compound; space group; functional; result
Au₂In₄Bi; I4mm; r2SCAN meta-GGA; "crystal density 10.45 g cm⁻³; average nearest-neighbor distance 3.042 angstrom; lattice parameter a 3.324 angstrom; cell length c 30.53 angstrom; ⟨d⟩ from the Bi site to its 13 NNs 3.417 angstrom"
Al₄NPAs₂; P4̄m2; r2SCAN meta-GGA; "crystal density 3.423 g cm⁻³; average nearest-neighbor distance 2.247 angstrom; lattice parameter a 3.762 angstrom; cell length c 10.38 angstrom; average distance from the Al site to the atoms in its nearest-neighbour shell 2.264 angstrom"